Simulation summary

* MnSnVF6 [P-31c], (10-10) surface, ending in Mn (out of MnV) over half a plane of F, half a plane of F, V (out of MnV) and Sn2F4: r2SCAN+U occupied surface-state energy relative to the VBM 0.23 eV, mean in-plane tensile surface stress 0.5 N/m
* Ca₂MgMoO₆(010) slab [No. 14], outermost layer O, subsurface O: DFT-r2SCAN occupied surface-state energy relative to the VBM 0.75 eV, mean in-plane tensile surface stress -0.1 N/m
* Ca₂YSbO₆(112̄0) slab [No. 148], outermost layer O, subsurface O and O: DFT-r2SCAN occupied surface-state energy relative to the VBM 0.46 eV, energy separation of unfilled surface states below the conduction-band bottom 1.24 eV, mean in-plane tensile surface stress 1.5 N/m
* Ca2Mg2As3 [C2/m], (010) surface, ending in Ca2Mg2As3 over Ca2Mg2As3: DFT-r2SCAN occupied surface-state energy relative to the VBM 0.26 eV, mean in-plane tensile surface stress 0.0 N/m
* Ga7AlO12 [P-1], (010) surface, ending in O over Ga, O, Ga, 2 O, Ga, O, Ga, O, O and Al: DFT-r2SCAN occupied surface-state energy relative to the VBM 0.61 eV, mean in-plane tensile surface stress -0.8 N/m
* Li16Ta2ON8 [R-3], (10-14) surface, ending in Li2N over Li: DFT-r2SCAN occupied surface-state energy relative to the VBM 0.44 eV, energy separation of unfilled surface states below the conduction-band bottom 1.46 eV, mean in-plane tensile surface stress -0.3 N/m
* orthorhombic Gd₂TiO₅(001) slab, outermost layer O, subsurface Gd: DFT-r2SCAN occupied surface-state energy relative to the VBM 0.82 eV, energy separation of unfilled surface states below the conduction-band bottom 0.23 eV, mean in-plane tensile surface stress 2.0 N/m
* Ca2BiO4 [Fd-3m], (311) surface, ending in O (out of 4 O) over half a plane of Ca, 3 O (out of 4 O) and Bi: DFT-r2SCAN occupied surface-state energy relative to the VBM 0.15 eV, mean in-plane tensile surface stress 0.2 N/m
* Ba(AsF₆)(BF₄) [No. 62], (100) face, outermost layer 3 F, subsurface F, As and 3 F: DFT-r2SCAN occupied surface-state energy relative to the VBM 0.80 eV, mean in-plane tensile surface stress 0.4 N/m
* Ca₂ZrO₄(110) slab [No. 55], outermost layer Ca, subsurface O: DFT-r2SCAN occupied surface-state energy relative to the VBM 0.14 eV, energy separation of unfilled surface states below the conduction-band bottom 1.44 eV, mean in-plane tensile surface stress -0.5 N/m
* Li2BeF4 [R-3], (21-31) surface, ending in Li over Li and 3 F: DFT-r2SCAN occupied surface-state energy relative to the VBM 0.65 eV, mean in-plane tensile surface stress 0.2 N/m
* LiGaSiO₄(210) slab [No. 33], outermost layer O, subsurface GaO: DFT-r2SCAN occupied surface-state energy relative to the VBM 1.23 eV, energy separation of unfilled surface states below the conduction-band bottom 0.51 eV, mean in-plane tensile surface stress 0.1 N/m
* Ca₂ZnN₂(101) slab [No. 139], outermost layer Ca, subsurface N: DFT-r2SCAN occupied surface-state energy relative to the VBM 0.12 eV, energy separation of unfilled surface states below the conduction-band bottom 0.23 eV, mean in-plane tensile surface stress -0.6 N/m
* Ge(TeO₃)₂(010) slab [No. 14], outermost layer O, subsurface O, TeO and Ge: DFT-r2SCAN occupied surface-state energy relative to the VBM 0.51 eV, mean in-plane tensile surface stress 0.1 N/m
* Li2BeSiO4 [Pc], (010) surface, ending in O over LiBe, O and O: DFT-r2SCAN occupied surface-state energy relative to the VBM 0.47 eV, energy separation of unfilled surface states below the conduction-band bottom 0.63 eV, mean in-plane tensile surface stress -0.1 N/m
* CsHSi₂O₅(001) slab [No. 62], outermost layer a half layer of H, subsurface Cs: DFT-r2SCAN occupied surface-state energy relative to the VBM 0.75 eV, mean in-plane tensile surface stress 0.1 N/m
* double perovskite Ca₂InNbO₆(010) slab, outermost layer O, subsurface O: DFT-r2SCAN occupied surface-state energy relative to the VBM 0.54 eV, energy separation of unfilled surface states below the conduction-band bottom 0.64 eV, mean in-plane tensile surface stress -0.1 N/m
* Ca₂Bi₂O₅(010) slab [No. 2], outermost layer CaBi, subsurface BiO: DFT-r2SCAN occupied surface-state energy relative to the VBM 0.64 eV, mean in-plane tensile surface stress 0.5 N/m
* Mg₅CoO₆(111) slab [No. 12], outermost layer Mg₂O₂, subsurface MgCoO₂: r2SCAN+U occupied surface-state energy relative to the VBM 0.20 eV, energy separation of unfilled surface states below the conduction-band bottom 0.45 eV, mean in-plane tensile surface stress 1.8 N/m
* spinel ZnGa₂O₄(100) slab [No. 227], outermost layer a half layer of Zn, subsurface 2 O: DFT-r2SCAN occupied surface-state energy relative to the VBM 0.49 eV, mean in-plane tensile surface stress 0.7 N/m
* Ni₂Te₃O₈(100) slab [No. 15], outermost layer a half layer of O, subsurface a half layer of Te, a half layer of O and O: r2SCAN+U occupied surface-state energy relative to the VBM 0.18 eV, energy separation of unfilled surface states below the conduction-band bottom 0.73 eV, mean in-plane tensile surface stress 0.3 N/m
* CuGeO3 [R-3], (02-21) surface, ending in Cu over O (out of CuO2), O (out of GeO2), O (out of GeO), Ge (out of GeO), GeO (out of GeO2), O, CuO (out of CuO2), Cu, O, O and GeO: DFT-r2SCAN occupied surface-state energy relative to the VBM 0.16 eV, energy separation of unfilled surface states below the conduction-band bottom 1.15 eV, mean in-plane tensile surface stress 0.2 N/m
* Ca₅CoO₆(101̄) slab [No. 12], outermost layer Ca₅CoO₆, subsurface Ca₅CoO₆: r2SCAN+U occupied surface-state energy relative to the VBM 0.11 eV, mean in-plane tensile surface stress 2.0 N/m
* La₂SiO₄Se(010) slab [No. 57], outermost layer La, subsurface 2 O: DFT-r2SCAN occupied surface-state energy relative to the VBM 0.14 eV, energy separation of unfilled surface states below the conduction-band bottom 0.64 eV, mean in-plane tensile surface stress -0.7 N/m
* TiVO₄(010) slab [No. 8], outermost layer TiVO₄, subsurface TiVO₄: r2SCAN+U occupied surface-state energy relative to the VBM 0.70 eV, mean in-plane tensile surface stress 0.6 N/m
* Cs4B9S9 [P-1], (1-10) surface, ending in S over Cs: DFT-r2SCAN occupied surface-state energy relative to the VBM 0.30 eV, mean in-plane tensile surface stress 0.2 N/m
* Ca₃Ti₂O₇(100) slab [No. 139], outermost layer Ca₃Ti₂O₇, subsurface Ca₃Ti₂O₇: DFT-r2SCAN occupied surface-state energy relative to the VBM 0.46 eV, mean in-plane tensile surface stress 1.2 N/m
* MnAl₂Te₄(101) slab [No. 121], outermost layer Te, subsurface Al: r2SCAN+rVV10 occupied surface-state energy relative to the VBM 0.17 eV, mean in-plane tensile surface stress 0.1 N/m
* ordered Rb₀.₅Li₀.₅Br(001) slab [No. 63], outermost layer a half layer of Br, subsurface RbLiBr: r2SCAN+rVV10 occupied surface-state energy relative to the VBM 0.60 eV, mean in-plane tensile surface stress -0.1 N/m
* β-AgCuPO₄(010) slab, outermost layer AgCuO₂, subsurface O: DFT-r2SCAN occupied surface-state energy relative to the VBM 0.29 eV, energy separation of unfilled surface states below the conduction-band bottom 0.42 eV, mean in-plane tensile surface stress 0.3 N/m
* VSiO3 [C2/c], (010) surface, ending in VO2 over VSi2O2: r2SCAN+U occupied surface-state energy relative to the VBM 0.19 eV, energy separation of unfilled surface states below the conduction-band bottom 0.94 eV, mean in-plane tensile surface stress 0.9 N/m
* GaAlP2 [I-42d], (001) surface, ending in half a plane of P over GaAl: DFT-r2SCAN occupied surface-state energy relative to the VBM 0.40 eV, energy separation of unfilled surface states below the conduction-band bottom 0.36 eV, mean in-plane tensile surface stress 1.4 N/m